Q: What does B3LYP-D4/C-PCM with 12 explicit outer waters give for [Sn(C3H2O4)(OH)2(H2O)2] dissolved in water (octahedral, singlet, ligand bound by 2 carboxyl O; ligand, in any protonation state: malonate)?
A: The mean coordination bond length ⟨Sn–O(carboxyl)⟩ is 2.097 Å, the d_avg(Sn–OH) is 2.018 Å, the average Sn–OH₂ bond length is 2.137 Å, the no. of H-bonds donated to outer H₂O is 5 and the number of hydrogen bonds accepted from outer-sphere water molecules is 4.